(001)-cut slab of θ-Al2O3 (C2/m) with 6 cationic layers and vacuum on both sides, indexed to lattice parameters 11.8, 2.9 and 5.6 Å, clean slab with relaxed in-plane lattice vectors, areas of the bulk-truncated slab | HSE06 on r2SCAN+rVV10 geometries (remark: not checked against measurements) | energy of the crystal that it was cut from relative to the bulk α (corundum, R-3c) phase 44.9 meV per cation